{"formula": "Rb₁₆K₇MgRh₈Cl₄₈", "sg": "No. 8", "xc": "HSEsol", "enthalpy of formation [eV atom⁻¹]": -1.66}
{"formula": "Ni3Sn-type UPt₃", "xc": "DFT-r2SCAN", "enthalpy of formation [eV atom⁻¹]": -0.88}
{"formula": "PrCuAs₂", "sg": "No. 129", "xc": "r²SCAN+rVV10", "enthalpy of formation [eV atom⁻¹]": -0.96}
{"formula": "Co7Ir", "sg": "Fm-3m", "xc": "DFT-r2SCAN", "enthalpy of formation [eV atom⁻¹]": 0.01}